{"formula": "cubic elemental rhodium", "sg": "Fm-3m", "case": "isolated [111] nanowire with a diameter of 0.8 nm, made, 24 atoms per repeat", "xc": "PBEsol on rescaled r2SCAN geometries", "density of states at the Fermi level [states/(eV atom)]": 1.75}
{"formula": "Ir", "sg": "Fm-3m", "case": "free-standing 1.78 nm thick (111) film, 8 atomic layers, with 7.8 N atoms/nm² adsorbed in an ordered layer on the top face", "xc": "PBEsol + non-self-consistent spin-orbit coupling on rescaled r2SCAN geometries", "density of states at the Fermi level (per atom of the conductor) [states/(eV atom)]": 0.974}
{"formula": "amorphous Ir35Si65", "case": "melt-quenched", "xc": "LDA on PBEsol geometries", "remark": "a learned potential made the glass", "density of states at the Fermi level [states/(eV atom)]": 0.26}
{"formula": "cubic nickel disilicide", "sg": "Fm-3m", "case": "randomly distributed Si_Ni substitutional defects, 2.9 per 100 lattice sites, or 9% of the Ni sites", "xc": "DFT-PBEsol", "density of states at the Fermi level [states/(eV atom)]": 0.32}